{"formula": "tetragonal Y2AgAl8", "sg": "P4/mmm", "case": "neutral Al-site vacancy (site 1 of 3), simulation box of 33 atoms", "xc": "r2SCAN", "density of electronic states g(E) within roughly 0.4 eV on either side of the Fermi level [states/eV per atom]": 0.321}
{"formula": "4H-metallic silver", "case": "substitutional Lu (site 2 of 2), site fraction 1/36", "xc": "PBEsol", "remark": "doubtful", "density of electronic states g(E) within roughly 0.4 eV on either side of the Fermi level [states/eV per atom]": 0.278}
{"formula": "triclinic Pd6Bi5AsSb2", "sg": "P1", "case": "middle dopant–dopant configuration", "xc": "rev-vdW-DF2", "density of electronic states g(E) within roughly 0.4 eV on either side of the Fermi level [states/eV per atom]": 0.461}
{"formula": "cubic MgTiFe4", "sg": "F-43m", "xc": "LDA", "remark": "doubtful", "density of electronic states g(E) within roughly 0.4 eV on either side of the Fermi level [states/eV per atom]": 0.971, "spin polarisation in the vicinity of the Fermi level [%]": 0.19, "largest atomic spin magnetic moment [μB]": 1.580}
{"formula": "tetragonal La8Ge5Sb", "sg": "I-4", "case": "neutral La-site vacancy (3-fold site), simulation box of 28 atoms", "xc": "MS2", "remark": "doubtful", "density of electronic states g(E) within roughly 0.4 eV on either side of the Fermi level [states/eV per atom]": 0.579}
{"formula": "cubic Zr4Ru7Ge6", "sg": "Im-3m", "xc": "vdW-DF3-opt1", "density of electronic states g(E) within roughly 0.4 eV on either side of the Fermi level [states/eV per atom]": 0.597}
{"formula": "rhombohedral Zr3Ti3NbN7", "sg": "R3m", "case": "Hf-on-Zr substitution (site 2 of 3), 11.1% Hf doping", "xc": "PBEsol", "density of electronic states g(E) within roughly 0.4 eV on either side of the Fermi level [states/eV per atom]": 0.381}
{"formula": "ZrV2SnSe8", "sg": "C2", "xc": "r2SCAN+D3(BJ)", "density of electronic states g(E) within roughly 0.4 eV on either side of the Fermi level [states/eV per atom]": 0.422, "spin polarisation in the vicinity of the Fermi level [%]": 64.20, "largest atomic spin magnetic moment [μB]": 1.455}
{"formula": "Mn5Si3-type pentaniobium trisilicide", "case": "Cd-on-Nb substitution (8-fold site), site fraction 1/20", "xc": "r2SCAN", "density of electronic states g(E) within roughly 0.4 eV on either side of the Fermi level [states/eV per atom]": 0.628}
{"formula": "tetragonal YFeIrSi2", "sg": "I-4m2", "xc": "LDA", "density of electronic states g(E) within roughly 0.4 eV on either side of the Fermi level [states/eV per atom]": 0.553}
{"formula": "tetragonal iron hemiboride", "sg": "I4/mcm", "case": "Mo-on-Fe substitution, site fraction 1/16", "xc": "OFR2", "density of electronic states g(E) within roughly 0.4 eV on either side of the Fermi level [states/eV per atom]": 0.689, "spin polarisation in the vicinity of the Fermi level [%]": -18.65, "net spin magnetic moment per cell [μB]": 27.13, "largest atomic spin magnetic moment [μB]": 2.181}
{"formula": "trigonal La3Sb2S", "sg": "P-3m1", "case": "neutral S-on-Sb antisite defect, simulation box of 24 atoms", "xc": "PBEsol", "density of electronic states g(E) within roughly 0.4 eV on either side of the Fermi level [states/eV per atom]": 0.383}
{"formula": "monoclinic Ag5Al6", "sg": "C2/m", "xc": "HISS+SOC", "density of electronic states g(E) within roughly 0.4 eV on either side of the Fermi level [states/eV per atom]": 0.238}
{"formula": "WMo3", "sg": "P2/m", "case": "neutral W vacancy, 32-atom cell", "xc": "r2SCAN+SOC", "density of electronic states g(E) within roughly 0.4 eV on either side of the Fermi level [states/eV per atom]": 0.553}
{"formula": "Sr3Al2Si2", "sg": "Immm", "case": "Sn substituting for Si, 5.56% Sn", "xc": "r2SCAN+D3(BJ)", "density of electronic states g(E) within roughly 0.4 eV on either side of the Fermi level [states/eV per atom]": 0.284}
{"formula": "tetragonal Pd5BiAs", "sg": "P4/mmm", "case": "neutral Bi-on-As antisite defect, simulation box of 28 atoms", "xc": "LDA", "density of electronic states g(E) within roughly 0.4 eV on either side of the Fermi level [states/eV per atom]": 0.515}